{"formula": "Cs2LaBiS4", "sg": "P2/m", "xc": "vdW-DF-cx", "electron effective mass [electron masses]": 0.38}
{"formula": "Sr6SiO8", "sg": "#225", "xc": "DFT (PBEsol)", "electron effective mass [electron masses]": 0.42}